Calculated properties

[PBEsol at r2SCAN's lattice] ZnTe (F-43m), Al on Zn's site next to a vacancy of Te, charge +1, Cs symmetry, local vibrational mode: the highest of 4 (remark: the structure may be metastable in r2SCAN): harmonic wavenumber for a supercell of 64 lattice sites with single-k-point sampling = 266 cm^-1
[PW6B95-D3(BJ)//ωB97X-D3(BJ)] gas-phase oxidative addition RhCp + HF → RhHCpF (remark: the same calculation in ωB97M-V missed its lab check on activation energies): Δ‡H at 298 K (triplet PES, referenced to separated reactants) = 44.3 kJ mol⁻¹
[r2SCAN molecular dynamics] β-Si3N4 (0001) with surface densities of 6.0 Si–H and 6.0 NH per square nanometre, one impact of a neutral 50 eV Ar atom, incident along the normal, on a line that passes 0.10 Å from H 0.6 Å above the top and 0.53 Å from N 0.2 Å below the top, slab at 0 K, depths below the host's highest atom, negative above it (remark: one trajectory, not a mean): potential energy gain after 0.8 fs = -0.03 eV, potential energy gain after 5 fs = 0.04 eV, potential energy gain after 9.2 fs = 1.01 eV, potential energy gain after 13.4 fs = 6.17 eV, potential energy gain after 16.6 fs = 11.40 eV, potential energy gain after 18.1 fs = 14.40 eV
[hybrid DFT (HSE06)] interstitial F in amorphous In-Ga-Zn-O with an In:Ga:Zn atomic ratio of 4:2:3, at a site where it rests at charge -1 as a fluoride ion, with F bonded to Zn at 2.05 Å, In at 2.19 Å, In at 2.31 Å, Fermi level at the conduction band minimum, against ½F2 (remark: a learned potential made the glass; not checked against measurements; one site in one model; includes a lasting rearrangement of the glass): formation energy of the defect in the -1 charge state = -3.87 eV
[TASK on r2SCAN geometries] InSb:Hg (F-43m, N_Hg = 4.5×10²⁰ cm⁻³, 3.12% of In sites), periodic array of neutral dopants, at the undoped r2SCAN+rVV10 lattice, no spin-orbit coupling (remark: not checked against measurements): free holes per dopant = 1
[rev-vdW-DF2] SiCl3OCH3* → SiCl2OCH3* + Cl* on Si-terminated ZrSi2(021) (c < a < b) (remark: the saddle is mainly another motion than the bond's breaking): TS Si···Cl distance (bond cleavage) = 2.11 Å, imaginary frequency of the transition state (magnitude, rigid slab) = 61 cm^-1, net atomic Bader charges summed over the adsorbate in the transition state = -0.24 e, zero-point vibrational energy correction to the forward reaction barrier = -0.01 eV
[r2SCAN+rVV10] amorphous SiO2 with 1.4 × 10¹⁴ free OH groups/cm², etch step (*O)2Si(OH)2 + H2O(g) + H2O(g) → (*O)Si(OH)3 + *OH + H2O(g) (H2O breaking the Si-O back bond, with a second H2O as the proton's relay; once the site has reacted with 1 H2O), at the Si that starts bonded to O at 1.61, O at 1.63, O at 1.63 and O at 1.64 Å, whose 1.61 Å bond breaks, 1.45 nm² cell (remark: one patch of a glass that a learned potential made; one site of one small amorphous model; the surface is metastable, as it has a lower form): ZPE correction to the coadsorption energy of both molecules before reaction = 0.22 eV, ΔE_ZPE (separated reactants → separated products) = 0.09 eV
[r2SCAN-D4/SMD//B3LYP-D4] Ti-N bond cleavage of Ti(OH)3-NHTi(OH)3 by aqueous HO2⁻ with retention of its O-O bond, as a cluster model of the oxidised surface of a nitride of Ti, 3 further explicit waters, etchant at 1 mol/L, an alternative to the lowest path found, a path on which the metal first binds the new group (remark: this method missed its lab check; the metal has fewer neighbors than in many solids, so may react far more easily than its film; the metal may hold too few waters; ωB97M-V's barriers on metals are below measured ones; forms with a further bridge, which can be much lower, were left out): effective activation Gibbs energy at 25 °C (maximum rise above the lowest preceding minimum, reactants included) = 20.4 kJ mol⁻¹